Calculated properties

Zn2AlCr3Se8 (space group #166)
functional: r2SCAN
largest spin moment within a sphere: 2.91 μB

Ti2VFe (space group #123)
functional: r2SCAN
largest spin moment within a sphere: 1.95 μB

KLi6IrO6 (space group #166)
functional: r2SCAN
largest spin moment within a sphere: 0.89 μB

Cr2(NH3)6(NH2)3I3 (space group #194)
functional: r²SCAN+rVV10
largest spin moment within a sphere: 2.41 μB
best other order less best altermagnet: 0.0 meV per magnetic atom

TlCr(SeO4)2 (space group P-3)
functional: r2SCAN
largest spin moment within a sphere: 2.40 μB

TiTaMoCo (space group #99)
functional: r2SCAN
largest spin moment within a sphere: 1.32 μB

CrFeIr (space group P-6m2)
functional: r2SCAN
largest spin moment within a sphere: 2.84 μB

MnCoGa2 (space group #139)
functional: r2SCAN
largest spin moment within a sphere: 3.50 μB